Task: estimate the r²SCAN+rVV10 result for a gain peak (mostly the C-O stretch of O bonded to C and two Mo; the higher in wavenumber of 2 such) in the infrared difference spectrum (after less before, reacting groups only, field normal to the surface, 20 cm-1 line width) of the step CoCp(CO)2 → Co(C5H5)(CO)* + CO* on bare Mo(110) (1.1 nm² cell) (remark: such values missed their lab check in r2SCAN+rVV10; the product may have lower forms).
Answer: harmonic wavenumber 1370 cm-1

Q: What does r²SCAN+rVV10 give for the band of the Mo-O stretch of O bonded to Mo and Ti (mixed with the symmetric Mo-O stretch of O bonded to Mo and two Ti; one mode per cell) at the reacting site after the step MoO2Cl2 → MoO2Cl* + Cl* on clean TiO₂(110) (rutile) (1.1 nm² per periodic cell) (remark: such values missed their lab check in r2SCAN+rVV10; the product may have lower forms)?
A: The harmonic wavenumber is 770 cm-1.